When Y2NCl3 (space group Pbcn) is calculated with mBEEF (remark: doubtful: it includes the strain energy of another functional's geometry), the formation enthalpy is -2.45 eV atom⁻¹.

When ZrRhAs (space group Pnma) is calculated with LAK (remark: doubtful: it includes the strain energy of another functional's geometry), the formation enthalpy is -1.10 eV atom⁻¹.

We ran HSE06 hybrid DFT on PtTe (space group P42/mmc) (remark: doubtful: it includes the strain energy of another functional's geometry) and found that its formation enthalpy is -0.48 eV atom⁻¹.

We ran r2SCAN meta-GGA on ordered Si0.5Ge0.125Sn0.375 (space group P3m1) and found that its formation enthalpy is 0.14 eV atom⁻¹.